Si: silicon with 2 C and 1 O added, and 1 Si removed, structure c982c6 by r²SCAN → energy referenced to the starting point -0.80 eV